Computed values

With HISS, we obtain for N on O's site with added H near the interface of amorphous Al2O3 on amorphous In3GaZn2O8 (2.4 Å into the amorphous In3GaZn2O8 from interface 1) (remark: one site in one model; a metastable level in HSE06; the passivant doesn't stay bonded at the defect; includes a wider rearrangement of the stack; its depth differs with its charge; the same calculation in HSE06 missed its lab check) a trap energy E$_{T}$ − E$_{V}$ for the +4/+3 transition, with respect to the a-In$_{3}$GaZn$_{2}$O$_{8}$ valence band of 1.81 eV.
With HSE06 (partly with r²SCAN force constants) + T-matrix and Boltzmann transport, we obtain for Pd on Mg's site in MgO [Fm-3m] (charge +2, no free-carrier scattering, 1e20 defects/cm³) (remark: the same calculation in r2SCAN missed its lab check on dopants that give free carriers; the defect's scattering is probably a little low) an average phonon-defect scattering rate at 2 THz of 1.0 ns⁻¹, an average phonon-defect scattering rate at 3 THz of 6.0 ns⁻¹, an average phonon-defect scattering rate at 4 THz of 28 ns⁻¹, an average phonon-defect scattering rate at 6 THz of 170 ns⁻¹, an average phonon-defect scattering rate at 8 THz of 96 ns⁻¹ and an average phonon-defect scattering rate at 12 THz of 160 ns⁻¹.
With r²SCAN with HSE06 band edges, we obtain for barium substituting for titanium ($\mathrm{Ba_{Ti}}$) in tetragonal PTO [P4mm] (remark: the host's gap is unsure; the carriers probably lie mostly on the host's atoms) a transition level (2-/0) above E$_{v}$ of 0.52 eV and a transition level (2-/0) below E$_{c}$ of 2.54 eV.
Calculations on HCOOH* → COOH* + H* on acac-precovered Ru(10$\bar{1}$5) (1.8 acac/nm²) (1.69 nm² cell, acac: acetylacetonate) with rev-vdW-DF2 (remark: not checked against measurements) yield a ΔE$_{rxn}$ (species adsorbed separately) of -0.68 eV.
With r²SCAN ΔSCF on r²SCAN+rVV10 geometries, we obtain for an O atom (in C4H10AlO; bonded to C and Al, and to Al of the surface) of reacted AlMe2(OiPr) (split into C4H10AlO (on Al and N) and CH3 (on Al)) on bare, unpassivated (10$\bar{1}$0) AlN (0.59 nm⁻² coverage) (remark: its lab check passed, but had no case like this; other products may be lower) an O 1s BE (vs. E$_{vac}$ of the adsorbate-free surface, one-point calibration to experiment) of 537.22 eV.
With RPBE//rev-vdW-DF2, we obtain for the tungsten film growth reaction W(CO)$_{6}$(g) + 18 H$_{2}$(g) → W(s) + 6 CH$_{4}$(g) + 6 H$_{2}$O(g) (remark: this method missed its lab check, putting depositions too far uphill) a reaction energy (electronic) of -11.90 eV, a free energy change of the reaction at 200 °C, 1 bar of each gas of -5.32 eV, a free energy change of the reaction at 300 °C, 1 bar of each gas of -4.56 eV and a free energy change of the reaction at 400 °C, 1 bar of each gas of -3.75 eV.
Calculations on outward migration of boron at Cu(100) (boron at 1.7 atoms per nm², moving from its lowest energy minimum at depths of 2.15 to 4.3 Å to its lowest at depths up to 2.15 Å) with r²SCAN+rVV10 + harmonic transition-state theory on rescaled rev-vdW-DF2 geometries and vibrations (remark: not checked against measurements; a whole plane shifted sideways, so it may depend on the slab's size) yield a decadic logarithm of the 200 °C rate coefficient in s⁻¹ of 6.3, a decadic logarithm of the 300 °C rate coefficient in s⁻¹ of 7.5 and a decadic logarithm of the 400 °C rate coefficient in s⁻¹ of 8.3.
With DFT (r2SCAN), we obtain for interstitial N in V2AlC [P63/mmc] (under 1 bar of N2, if no compound forms) (remark: not checked against measurements; beyond the dilute limit, so only a formal value) a log10 of the nitrogen solubility (atoms per host atom) at 100 °C of 5.3, a log10 of the nitrogen solubility (atoms per host atom) at 400 °C of 0.6 and a log10 of the nitrogen solubility (atoms per host atom) at 800 °C of -1.5.
Calculations on the hafnium–strontium complex ($\mathrm{Hf_{La}}$–$\mathrm{Sr_{La}}$) in A-type lanthana (charge +1, spin 1/2, about C1 symmetry, nucleus: La with 7 O at 2.34 to 2.77 Å, 2.67 Å from the atom with the most spin) with hybrid DFT (HSE06) (remark: a lower, rearranged state exists; the isotropic part lacks core polarization) yield an isotropic hyperfine constant a$_{iso}$ of ¹³⁹La of -14.0 MHz and an axial component T of the ¹³⁹La A-tensor (A∥ = a$_{iso}$ + 2T) of 1.52 MHz.
With PBEsol on HSE06 geometries, we obtain for the carbon–yttrium complex ($\mathrm{C_{O}}$–$\mathrm{Y_{Al}}$) in sapphire (aluminum oxide) (charge +3, spin 1/2, about C1 symmetry, nucleus: O with 1 C at 1.41 Å, 2 Al at 1.91 to 2.11 Å and 1 Y at 2.39 Å, 1.41 Å from the atom with the most spin) a ¹⁷O Fermi contact term of -2.92 MHz, an anisotropic ¹⁷O hyperfine coupling constant b (A∥ = a + 2b) of -12.9 MHz, an e²qQ/h for ¹⁷O of -7.40 MHz and a Voronoi atomic spin population ρ of 0.074 electrons.
With r²SCAN+rVV10//rev-vdW-DF2, we obtain for Si2Cl6 adsorbed on Si-terminated tetragonal MoSi2(112) precovered with 1.8 C6H6 per nm² (1.65 nm² cell) (remark: the same calculation in rev-vdW-DF2 missed its lab check on clean surfaces; the clean surface's cell may differ in width) an adsorption energy difference from the bare surface (positive if weaker) of -0.14 eV.
Calculations on S-substituted BAs (F-43m, As-site dopant fraction 3.12%, dopant concentration 1.1×10²¹ cm⁻³) (periodic charge-neutral doping, pristine r2SCAN lattice constants, SOC not included) with TASK on r²SCAN geometries (remark: the same calculation in HSE06 missed its lab check) yield a m*$_{opt}$ (undoped host, rigid bands, same electron concentration) of 0.347 m0 and an unscreened ħω_p (undoped host, rigid bands, same electron concentration) of 2.13 eV.
With DFT (r2SCAN), we obtain for F on O's site in amorphous Ga2O3 (at an O site originally bonded to Ga at 1.82 Å, Ga at 1.87 Å, Ga at 2.16 Å) (remark: a learned potential made the glass; not checked against measurements; one site in one model) a Fermi level, counted upwards from the conduction band minimum, at which the ion takes two electrons and parts into a neutral O vacancy and a distant ion (charge +1) of 0.10 eV.
With r²SCAN with semicore states, we obtain for an O atom (bonded to 1 In, 1 Ga and 2 Zn at 1.88 to 2.20 Å) in amorphous phase of In-Ga-Zn-O with 2:1:3 cation stoichiometry (quenched sample no. 4, free of defects) (remark: such values missed their lab check; a learned potential made the glass) a C_Q(¹⁷O) of -3.09 MHz.
Calculations on an O atom (bonded to 4 Zn; 3.78 Å from the defect) at an O vacancy (charge +2; the missing O was bonded to 3 In and 1 Zn; nearest metals In at 2.3 Å, In at 2.4 Å, In at 2.7 Å, Zn at 2.8 Å and Zn at 3.2 Å) in a-InZnO (In:Zn = 1:5) with HSE06 on r²SCAN geometries (remark: such values missed their lab check; a learned potential made the glass) yield a C_Q(¹⁷O) of 1.34 MHz.
With rev-vdW-DF2, we obtain for an antiparallel bilayer of CdI2-type ZnBr2 on GaSe in AbbA AcB stacking (sites lettered from the bottom, anions in capitals, strained to a common lattice) (remark: not checked against measurements) an electrostatic potential of the top vacuum region relative to the bottom one of 29.9 mV.